Computed values

With DFT-PBEsol, we obtain for Ba1 S3 Sn1 (space group Cmcm) a cell volume per atom of 24 Å^3/atom.
With DFT-r2SCAN, we obtain for 1T-PdSe2 (space group P-3m1) a density of states within about 0.2 eV of the Fermi energy of 0.372 states/eV per atom and a ⟨vF⟩ of 4.970 10⁵ m/s.